Compound & Symmetry & System & Functional & Result \\
\hline
MgZnO$_{2}$ & P3m1 & Y on the Mg site ($\mathrm{Y_{Mg}}$) (site 1 of 3), substituted fraction x = 1/9 & PBEsol & lattice constant a 3.323 Å; lattice constant c 15.31 Å; mean distance between the dopant and its 4 nearest neighbours 2.154 Å; relative change in volume per atom 2.926 % \\
FeCo4 & Immm & - & PBE & lattice constant a 2.515 Å; cell length b 3.514 Å; lattice constant c 12.63 Å; density 8.675 g/cm3; average nearest-neighbor distance ⟨d$_{NN}$⟩ 2.488 Å; closest atom–atom distance 2.481 Å \\
Cd$_{4}$SeTe$_{3}$ & R3m & Ag on the Cd site ($\mathrm{Ag_{Cd}}$) (site 3 of 4), substituted fraction x = 1/16 & PBEsol & lattice constant a 4.500 Å; lattice constant c 44.31 Å; mean distance between the dopant and its 4 nearest neighbours 2.676 Å; relative change in volume per atom -0.889 % \\
InGa4AlP6 & R3 & - & r2SCAN & lattice constant a 6.753 Å; lattice constant c 19.28 Å \\